Calculated properties

r2SCAN+U run on Tl2InNpBr8 (space group P2/m) finished: first-neighbor distance r(In–Br) = 2.57 angstrom, first-neighbor distance r(Np–Br) = 2.89 angstrom, first-neighbor distance r(Tl–Br) = 3.20 angstrom
DFT (r2SCAN) run on CaMnCoAs2 (space group Cm) finished: first-neighbor distance r(Co–As) = 2.42 angstrom, first-neighbor distance r(Mn–As) = 2.45 angstrom, first-neighbor distance r(Ca–As) = 3.00 angstrom
r2SCAN+rVV10 run on Rh5PtTe12 (space group C2/m) finished: first-neighbor distance r(Rh–Te) = 2.64 angstrom, first-neighbor distance r(Pt–Te) = 2.68 angstrom
DFT (r2SCAN) run on AgPd9Ta2 (space group P4/mmm) finished: first-neighbor distance r(Ta–Pd) = 2.65 angstrom, minimum Pd–Pd interatomic distance = 2.74 angstrom, first-neighbor distance r(Pd–Ag) = 2.79 angstrom
r2SCAN+rVV10 run on Ag3KPo2 (space group C2/m) finished: minimum Ag–Ag interatomic distance = 2.81 angstrom, first-neighbor distance r(Ag–Po) = 2.84 angstrom, first-neighbor distance r(K–Po) = 3.61 angstrom
DFT (r2SCAN) run on CuNiGeS4 (space group Imma) finished: first-neighbor distance r(Cu–S) = 2.25 angstrom, first-neighbor distance r(Ni–S) = 2.30 angstrom, first-neighbor distance r(Ge–S) = 2.36 angstrom
r2SCAN+U run on Ag2CoGaF7 (space group Imma) finished: first-neighbor distance r(Ga–F) = 1.88 angstrom, first-neighbor distance r(Co–F) = 2.01 angstrom, first-neighbor distance r(Ag–F) = 2.37 angstrom
DFT (r2SCAN) run on Ga2Ni4YCa2 (space group C2/m) finished: first-neighbor distance r(Ni–Ga) = 2.40 angstrom, first-neighbor distance r(Y–Ni) = 2.80 angstrom, first-neighbor distance r(Ca–Ni) = 2.87 angstrom
DFT (r2SCAN) run on ZrYSr2O6 (space group P21/c) finished: first-neighbor distance r(Zr–O) = 2.10 angstrom, first-neighbor distance r(Y–O) = 2.24 angstrom, first-neighbor distance r(Sr–O) = 2.51 angstrom
DFT (r2SCAN) run on YZrRu2 (space group Fm-3m) finished: first-neighbor distance r(Y–Ru) = 2.88 angstrom, first-neighbor distance r(Zr–Ru) = 2.88 angstrom
DFT (r2SCAN) run on PtLa6O12 (space group R-3) finished: first-neighbor distance r(Pt–O) = 1.98 angstrom, first-neighbor distance r(La–O) = 2.33 angstrom
r2SCAN+rVV10 run on GdSbTe3 (space group R3m) finished: first-neighbor distance r(Sb–Te) = 2.98 angstrom, first-neighbor distance r(Gd–Te) = 3.01 angstrom
r2SCAN+rVV10 run on TiCe2Na3Se6 (space group C2/m) finished: first-neighbor distance r(Ti–Se) = 2.65 angstrom, first-neighbor distance r(Na–Se) = 2.93 angstrom, first-neighbor distance r(Ce–Se) = 2.94 angstrom
DFT (r2SCAN) run on Li6Ac2O7 (space group P-1) finished: minimum O–O interatomic distance = 1.50 angstrom, first-neighbor distance r(Li–O) = 1.91 angstrom, first-neighbor distance r(Ac–O) = 2.51 angstrom
DFT (r2SCAN) run on La3ZrIn12 (space group P4/mmm) finished: minimum In–In interatomic distance = 3.18 angstrom, first-neighbor distance r(Zr–In) = 3.18 angstrom, first-neighbor distance r(La–In) = 3.32 angstrom
r2SCAN+rVV10 run on C14H12Br2CdN4S2 (space group P-1) finished: first-neighbor distance r(H–Br) = 2.54 angstrom, first-neighbor distance r(Cd–Br) = 2.60 angstrom
r2SCAN+rVV10 run on C18H10F4 (space group P-1) finished: first-neighbor distance r(C–H) = 1.08 angstrom, first-neighbor distance r(C–F) = 1.35 angstrom, minimum C–C interatomic distance = 1.38 angstrom
DFT (r2SCAN) run on AlZn2Ca6 (space group Immm) finished: minimum Zn–Zn interatomic distance = 2.57 angstrom, first-neighbor distance r(Ca–Zn) = 3.03 angstrom, first-neighbor distance r(Zn–Al) = 3.21 angstrom, first-neighbor distance r(Ca–Al) = 3.32 angstrom
DFT (r2SCAN) run on Y2Ag2Al3 (space group Cmcm) finished: minimum Al–Al interatomic distance = 2.51 angstrom, first-neighbor distance r(Ag–Al) = 2.62 angstrom, first-neighbor distance r(Y–Al) = 3.10 angstrom
r2SCAN+rVV10 run on Sc2PTe2 (space group R-3m) finished: first-neighbor distance r(Sc–P) = 2.66 angstrom, first-neighbor distance r(Sc–Te) = 2.90 angstrom
DFT (r2SCAN) run on Co4Y3B4C3 (space group I4/mmm) finished: first-neighbor distance r(B–C) = 1.50 angstrom, first-neighbor distance r(Co–B) = 2.09 angstrom, first-neighbor distance r(Y–C) = 2.46 angstrom
r2SCAN+U run on CaCoSe2O8 (space group R-3) finished: first-neighbor distance r(Se–O) = 1.65 angstrom, first-neighbor distance r(Co–O) = 2.10 angstrom, first-neighbor distance r(Ca–O) = 2.79 angstrom
DFT (r2SCAN) run on Ni16Zr3Lu5As12 (space group P-62m) finished: first-neighbor distance r(Ni–As) = 2.24 angstrom, first-neighbor distance r(Zr–As) = 2.65 angstrom, first-neighbor distance r(Lu–As) = 2.90 angstrom
DFT (r2SCAN) run on calcium thiosilicate (space group P21/m) finished: first-neighbor distance r(Si–S) = 2.10 angstrom, first-neighbor distance r(Ca–S) = 2.81 angstrom